Calculated properties

Q: What does DFT (r2SCAN) give for MnGaP2O8 (C2)?
A: The magnetization M is 0.3 μ_B/atom.

Task: estimate the TASK result for CrSnO2 (P63/mmc) (+0.75% biaxial strain in the (11-20) plane).
Answer: magnetization M 0.7 μ_B/atom